1. Rb2Ge2O5 [C2/c, No. 15]: HSE06 hybrid DFT calculated energy band gap 5.0 eV
2. Cs2Te2 [Pbam]: DD-RSH-CAM with spin-orbit coupling calculated energy band gap 2.4 eV
3. Na2HgO2 [I4/mmm]: DD-RSH-CAM with spin-orbit coupling calculated energy band gap 4.5 eV
4. MoMg3O6 [R3, No. 146]: an optimally tuned hybrid with spin-orbit coupling calculated energy band gap 4.6 eV
5. Sc2SeS2 [Immm, No. 71]: r2SCAN meta-GGA calculated energy band gap 1.6 eV
6. BiLaCaSrO6 [Pc, No. 7]: HSE06 hybrid DFT calculated energy band gap 4.1 eV
7. Nb3Gd12AsO28 [C2/m, No. 12]: HSE06 hybrid DFT calculated energy band gap 4.5 eV
8. Cd2ZnO3 [P-3m1]: HSE06+D3 calculated energy band gap 1.4 eV
9. TlGeF5 [C2/c]: HSE06 hybrid DFT calculated energy band gap 5.6 eV
10. NbInO3 [Fd-3m, No. 227]: HSE06 hybrid DFT calculated energy band gap 0.0 eV
11. Na3WN3 [Cc]: HSE06 hybrid DFT calculated energy band gap 2.9 eV
12. AgLa2Se [Cmcm, No. 63]: HSE06 hybrid DFT calculated energy band gap 0.0 eV